## crystalline HfW on an amorphous HfO2 substrate
r²SCAN results
remark: a learned potential made the glass
vacuum work function of the separated metal slab: 4.208 eV
W_sep (unrelaxed): 3.822 J/m^2

## P2/c GdTaO4(001) covered by R-3m CdCN2(01-12)
r2SCAN+rVV10 with HSE06 band edges results
remark: 4f levels left out
ΔEv (CdCN2 relative to GdTaO4): 2.45 eV
ΔEc (CdCN2 relative to GdTaO4): 0.44 eV

## Nb3Cu on an amorphous ZrO2 substrate
r²SCAN results
remark: a learned potential made the glass; this method failed a lab check: effective work function on HfO₂
effective work function (EWF): 3.945 eV

## Fd-3m YRh2(100) grown on Pca21 ZrO2(100)
r2SCAN+rVV10 results
remark: this method failed a lab check: work of separation
work of separation: 2.14 J/m^2